Computed values

Q: What does DFT (r2SCAN) give for rhombohedral Au2AlSn (No. 166)?
A: The energy of formation is -0.16 eV per atom.

Q: What does r2SCAN+rVV10 give for tetragonal LaGa2Bi (No. 123)?
A: The bulk modulus is 60 GPa.

Task: estimate the DFT (r2SCAN) result for Mg14NiSn (Amm2).
Answer: unscreened plasma energy of free electrons 4.59 eV, least unscreened plasma energy over polarisations 4.52 eV, lowest plasmon 11.56 eV, plasmonic quality −ε1/ε2 at 633 nm 1.6, sunlight absorbed by an opaque piece 17 % and daylight through a 10 nm film 18 %

Task: estimate the r2SCAN+U result for triclinic NiV2O4(SeO3)2 (No. 2).
Answer: energy above hull 0.0 meV/atom and density 4.43 g/cm³